| Formula | Space group | System | Theory | Remark | Result |
|---|---|---|---|---|---|
| ordered Ta0.25Nb0.75P | Cm, no. 8 | W at the Ta position (W_Ta) (site 2 of 2), 1 of 4 replaced | HSE06 hybrid DFT | - | substitution energy 1.31 eV |
| V2ScBaO8 | P-3m1, no. 164 | - | r2SCAN meta-GGA | - | density of states within about 0.4 eV of the Fermi level 0.530 states/eV per atom; spin polarisation near the Fermi level -51.84 %; largest spin moment on one atom 0.147 μB |
| IrPS3Se | P-1, no. 2 | As at the Se position (As_Se), 1 of 6 replaced | HSE06+D3(BJ) | doubtful: it includes the strain energy of another functional's geometry | substitution energy 1.36 eV |
| CuPt2Fe | Pmmm, no. 47 | Ni at the Fe position (Ni_Fe), 1 of 8 replaced | GGA-PBEsol | - | lattice constant a 3.559 Å; lattice constant b 3.865 Å; lattice constant c 3.882 Å; mean distance from the doped site to its 12 nearest neighbours 2.661 Å; change in volume per atom -0.397 % |
| Cu4Pt3 | C2/m, no. 12 | - | r2SCAN meta-GGA | - | density of states within about 0.2 eV of the Fermi level 0.523 states/eV per atom |
| orthorhombic PdS2 | Pbca | sheet, 2 layers | r²SCAN+rVV10 | - | electron affinity 4.50 eV |
| RhSrBaO3 | C2/m, no. 12 | - | r²SCAN+D3(BJ) | - | theoretical band gap 0.00 eV |
| AlAg5 | P-62m, no. 189 | (10-10) surface plane, film thickness 12.8 Å | r2SCAN meta-GGA | - | surface energy 1.09 J/m² |
| VRb2Se5 | C2, no. 5 | - | r²SCAN+rVV10 | not the ground state | largest spin moment on one atom 1.043 μB |
| Sn3Ge11Si2 | P3m1 | Al substituting for Ge (site 8 of 11), 1 in 33 | GGA-PBEsol | - | theoretical gap between filled and empty levels 0.000 eV |
| Pd2V | - | slab cut parallel to the (100) plane, approximately 12 Å thick, with Cu on the outermost Pd sites | HSE06 hybrid DFT | - | work function 4.43 eV |
| MgNaRbO2 | - | slab cut parallel to the (001) plane, thickness ≈ 9 Å, indices referred to the ordered cell, Cs substituted for the outermost Rb | HSEsol+SOC | - | electron affinity 1.16 eV |